DFT results

[DFT (PBEsol)] CdHgTe2 (space group P3_121, no. 152), neutral point defect Cu_i, 36-atom cell, from the pure elements: formation energy = 0.88 eV
[DFT (PBEsol)] PdYbZn (space group Pnma, no. 62), (001) surface, 11.7 Å film: calculated band gap = 0.00 eV
[HSE06 hybrid DFT] Co2NbRu4Ta (space group P4/mmm, no. 123), neutral point defect Nb_Ta, 32-atom cell: density of states within about 0.4 eV of the Fermi level = 0.723 states/eV per atom
[BEEF-vdW] CdHg3ZnTe5 (space group R3m), (11-20) surface, 9.1 Å film: calculated smallest direct gap = 0.962 eV
[r2SCAN+D3(BJ)] IrMgRuTa (space group F-43m, no. 216), neutral point defect Ta_Ru, 32-atom cell, from the pure elements: formation energy = 2.67 eV
[mBEEF] AgBi2Pt (space group P-3m1, no. 164): density of states within about 0.2 eV of the Fermi level = 0.353 states/eV per atom, mean Fermi velocity = 7.606 10⁵ m/s
[DFT (PBEsol)] Co6FePd (space group P3m1, no. 156), (11-20) surface, 3.8 Å film: work function = 4.55 eV
[optPBE-vdW] NZnZr2 (space group P6_3/mmc, no. 194): density of states within about 0.4 eV of the Fermi level = 0.536 states/eV per atom